DFT results

* substitutional Mo on the Si site near the interface of amorphous SiO2 on monolayer MoS2, 6.9 Å into the amorphous SiO2 from interface 2, at a site bonded to 4 O: TASK (remark: one site in one model; shallow levels aren't counted) lowest-energy charge state when the Fermi level lies at the monolayer MoS2 valence-band edge 1 e, thermodynamically stable charge state q at EF = Ec of monolayer MoS2 0.00 e